DFT results

Formula	Space group	Method	Remark	avg. m$_{h}$* at the HSE06 level [m0]
BiSbSe3	Pnma	HSE06 with spin-orbit coupling where it matters, averaged at 300 K, over all directions	-	1.29
Na$_{6}$Ge$_{2}$S$_{7}$	C2/c	HSE06 with spin-orbit coupling where it matters, averaged at 300 K, over all directions	-	5.68
Pb$_{2}$HfZrO$_{6}$	Cm	HSE06 with spin-orbit coupling where it matters, averaged at 300 K	-	0.63
Ba2Tm2Zn8O13	Cm	HSE06 with spin-orbit coupling where it matters, averaged at 300 K, over all directions	without spin-orbit coupling	2.06